First-principles data

Formula	System	Functional	Remark	Band position (harmonic approximation) [1/cm]
SiO₂(101) (α-cristobalite, 4.9 single silanols/nm²)	band of the bend of OH bonded to Si (mixed with the Si-O stretch of OH bonded to Si; motion of the slab's own bonds; one mode per cell) at the reacting site before the step O-H* + Si(nPr)Cl3 → O-SiCl3* + C3H8, supercell cross-section 1.6 nm²	rev-vdW-DF2	such values missed their lab check in r2SCAN+rVV10	976